Calculated properties

formula & case & theory & remark & result \\
\hline
cherepanovite (RhAs) & r²SCAN meta-GGA geometry, axes labelled c, a, b from longest to shortest & r²SCAN + Boltzmann transport with a constant mean free path & this method missed its lab check; the mean Hall coefficient's sign depends on the scattering that is assumed; the bands' parts of the mean Hall coefficient nearly cancel, so unequal scattering could change even its sign & ordinary R$_H$ (B ∥ a, B → 0, 295 K) -1.52 ×10⁻¹⁰ m³/C; ordinary low-field Hall coefficient R$_H$ for B ∥ b at 295 K (negative for electrons) -1.80 ×10⁻¹⁰ m³/C; weak-field ordinary Hall constant at 295 K for a c-axis field (positive if hole-like) -3.57 ×10⁻¹⁰ m³/C; ordinary R$_H$ at 295 K (low-field limit, directional average, negative if electron-like) -2.30 ×10⁻¹⁰ m³/C \\
rock-salt ScAs & crystal structure from r2SCAN & PBEsol + Boltzmann transport with a constant relaxation time & the same calculation in r2SCAN missed its lab check on Hall coefficients for a constant mean free path; the mean Hall coefficient's sign depends on the scattering that is assumed & ordinary R$_H$ at 295 K (low-field limit, negative if electron-like) -0.055 ×10⁻¹⁰ m³/C \\